First-principles data

Within r2SCAN meta-GGA, tetragonal ordered Ga₀.₁₂₅Al₀.₈₇₅As (space group P4̄m2, #115) (+1% (001) biaxial strain) is found to have a lattice strain Δd/d_0 of the (001) planes of -0.951 %.
tetragonal CdAs₂ (cadmium diarsenide) (space group I4₁22, #98) (+3% (001) biaxial strain) was studied in DFT (PBEsol), where its lattice strain Δd/d_0 of the (001) planes equals -2.310 %.
Mg2SnSiN4 (space group I-4) (+4.5% biaxial strain in the (001) plane) was studied in DFT (PBEsol), where its lattice strain Δd/d_0 of the (001) planes equals -6.922 %.
Within DFT (PBE), tetragonal ordered Cd₀.₅Hg₀.₅Se (space group P4̄m2, #115) (-3% (001) biaxial strain) is found to have a lattice strain Δd/d_0 of the (001) planes of 4.171 %.
Within DFT (PBE), tetragonal Mn₂GaAl₂Ge (space group P4mm, #99) (-1.6% (001) biaxial strain) is found to have a lattice strain Δd/d_0 of the (001) planes of 0.822 %.
Within PBE+D3(BJ), tetragonal FeS (iron(II) sulfide) (space group P4/nmm, #129) (+1.6% (001) biaxial strain) is found to have a lattice strain Δd/d_0 of the (001) planes of -2.089 %.
Within r2SCAN meta-GGA, tetragonal Pb₂CdSeTe₂ (space group I4mm, #107) (+3% (001) biaxial strain) is found to have a lattice strain Δd/d_0 of the (001) planes of -1.040 %.
Within DFT (PBEsol), tetragonal Fe₃MnPtNi (space group P4mm, #99) (-0.75% (001) biaxial strain) (remark: doubtful) is found to have a lattice strain Δd/d_0 of the (001) planes of 0.708 %.
Within DFT (PBE), Ba2HgZnO4 (space group P4/mmm) (+1% biaxial strain in the (001) plane) is found to have a lattice strain Δd/d_0 of the (001) planes of -0.659 %.
tetragonal PbSiGe₂ (space group P4̄m2, #115) (+0.5% (001) biaxial strain) was studied in r2SCAN meta-GGA, where its lattice strain Δd/d_0 of the (001) planes equals -0.430 %.
Within DFT (PBEsol), CsKY2Cd2N4 (space group I-42m) (+0.8% biaxial strain in the (001) plane) is found to have a lattice strain Δd/d_0 of the (001) planes of -0.300 %.
tetragonal lead titanate (+1.6% (001) biaxial strain) was studied in DFT (PBEsol), where its lattice strain Δd/d_0 of the (001) planes equals -3.426 %.